rev-vdW-DF2 run on pristine (100) face of TiN, ordered monolayer of the alkyne C8H6 (R-C≡CH → RCC* + ½ H2, R = phenyl), 3.74 × 10¹⁴ molecules/cm², 1 per cell finished: mean number of adsorbate–substrate bonds = 1 per molecule, bond distance between the adsorbate C and the surface Ti = 2.09 Å
rev-vdW-DF2 run on bare AlN(10-10), ordered monolayer of the carboxylic acid C3H6O2 (R-COOH → RCOO* + H*, R = ethyl, H* on a surface anion), 2.59 molecules per nm², 2 per cell finished: mean number of adsorbate–substrate bonds = 2 per molecule, average O–Al bond length (molecule–surface) = 1.88 Å
rev-vdW-DF2 run on pristine (110) surface of rutile SnO2, ordered monolayer of the phosphonic acid C6H2F5O3P (R-PO(OH)2 → RPO3H* + H*, R = pentafluorophenyl, H* on a surface anion), 1.86 × 10¹⁴ molecules/cm², 2 per cell (remark: sensitive to the slab's thickness; protons moved, so the layer isn't quite the equation's product) finished: mean number of adsorbate–substrate bonds = 2 per molecule, average O–Sn bond length (molecule–surface) = 2.06 Å
rev-vdW-DF2 run on clean Au(111) single-crystal surface, ordered monolayer of the carboxylic acid C13H10O2 (R-COOH → RCOO* + ½ H2, R = biphenyl-4-yl), 3.92 × 10¹⁴ molecules/cm², 2 per cell (remark: without the herringbone reconstruction) finished: mean number of adsorbate–substrate bonds = 2 per molecule, average O–Au bond length (molecule–surface) = 2.24 Å
rev-vdW-DF2 run on bare α-Al2O3(1-102), ordered monolayer of the carboxylic acid C7H6O2 (R-COOH → RCOO* + H*, R = phenyl, H* on a surface anion), 4.11 molecules per nm², 2 per cell finished: mean number of adsorbate–substrate bonds = 2 per molecule, average O–Al bond length (molecule–surface) = 1.91 Å
rev-vdW-DF2 run on clean Ag(111) single-crystal surface, ordered monolayer of the phosphonic acid C7H9O3P (R-PO(OH)2 → RPO3H* + ½ H2, R = benzyl), 3.47 × 10¹⁴ molecules/cm², 1 per cell finished: mean number of adsorbate–substrate bonds = 3 per molecule, average O–Ag bond length (molecule–surface) = 2.40 Å